DFT results

chalcopyrite copper aluminium disulphide, temperature: 300, mass of: Cu, mass: 27.0
functional: Boltzmann equation in r²SCAN, with Cu's mass set to 27
mean lattice thermal conductivity at 300 K by the Boltzmann equation in r2SCAN, with one element's mass changed: 13.11 W/(m K)
lattice thermal conductivity in its best direction at 300 K by the Boltzmann equation in r2SCAN, with one element's mass changed: 13.64 W/(m K)
lattice thermal conductivity in its worst direction at 300 K by the Boltzmann equation in r2SCAN, with one element's mass changed: 12.85 W/(m K)
ratio of the best direction's lattice thermal conductivity to the worst's at 300 K by the Boltzmann equation in r2SCAN, with one element's mass changed: 1.06
mean lattice thermal conductivity with one isotope of each element at 300 K by the Boltzmann equation in r2SCAN, with one element's mass changed: 13.16 W/(m K)
mean width of the phonons, as a share of their frequency, at 300 K by the Boltzmann equation in r2SCAN, with one element's mass changed: 1.84 %

Mg4HfN4 [I-4]
functional: G₀W₀@r²SCAN
electrons' onset of fast impact ionisation by G0W0: 6.6 eV
calculated band gap by G0W0, as the ionisation rates use it: 2.40 eV
holes' onset of fast impact ionisation by G0W0: 12.2 eV
lifetime of electrons 15 eV above the conduction bottom by G0W0: 0.71 fs

Li2RuSi3 [P63/mmc]
functional: anisotropic Eliashberg theory in PBEsol
superconducting temperature by anisotropic Eliashberg theory: 16.6 K

Cu7Ni2Te12 [P-31m]
functional: r²SCAN+rVV10
volume: 21.5 Å³ per atom

tetragonal BaO2 [I4/mmm]
functional: r²SCAN
shear modulus: 40 GPa
Young's modulus: 102 GPa

hexagonal C40 titanium disilicide, spin-orbit: if heavy
functional: phonons alone in r²SCAN, at 300 K
phonon-limited resistivity at 300 K in r2SCAN, with any correction for spin-orbit coupling: 13.69 μΩ cm
mean free path of electrons at 300 K in r2SCAN, with any correction for spin-orbit coupling: 9.7 nm

VCrAlB2 [Cmcm]
functional: GGA-PBEsol
bulk modulus: 224 GPa

RbTlS2 [R-3m]
functional: r²SCAN+rVV10
net moment: 0.00 μB per atom

scheelite-type YVO4 [I41/a]
functional: r²SCAN+rVV10
energy of formation: -3.33 eV per atom

ZrTiO4 [P2/c]
functional: r²SCAN+rVV10
change of the mean refractive index with pressure: -0.01 10⁻³ per GPa
largest stress-optic coefficient: 12.85 per TPa
largest acousto-optic figure of merit for longitudinal sound: 2.54 10⁻¹⁵ s³/kg
largest Brillouin figure n⁷p²/ρv: 153 10⁻⁹ m² s/kg

CsCuZnTiSe4 [Pc], start: r²SCAN
functional: G₀W₀@r²SCAN
least direct gap by G0W0 from r2SCAN: 3.03 eV
excess of the least direct gap over the band gap by G0W0 from r2SCAN: 0.18 eV

MgO [Fm-3m], temperature: 300, grain: 20
functional: r²SCAN
lattice thermal conductivity in its best direction at 300 K by the Boltzmann equation in r2SCAN: 57.99 W/(m K)
mean lattice thermal conductivity with one isotope of each element at 300 K by the Boltzmann equation in r2SCAN: 66.09 W/(m K)
share of the heat-carrying phonons' scattering that is by four-phonon collisions at 300 K by the Boltzmann equation in r2SCAN: 10.4 %
free path beyond which half of the heat is carried at 300 K by the Boltzmann equation in r2SCAN: 43.1 nm
lattice thermal conductivity along a at 300 K by the Boltzmann equation in r2SCAN: 57.99 W/(m K)
lattice thermal conductivity along b at 300 K by the Boltzmann equation in r2SCAN: 57.99 W/(m K)
measured: thermal conductivity 37 W/(m K) (ceramic, 300 K)

Hf2TiGeO8 [I-4]
functional: r²SCAN, of the electrons alone, at long wavelengths
birefringence: 0.129
refractive index: 2.204

Hf2BN [Cmcm], (111) slab
functional: r²SCAN
surface energy: 2.09 J/m²

Li3SnGe2 [Cmmm], (130) slab
functional: r²SCAN+rVV10
surface energy: 0.77 J/m²

LuY2Ga3O9 [P63cm]
functional: r²SCAN
shear modulus: 83 GPa
Young's modulus: 215 GPa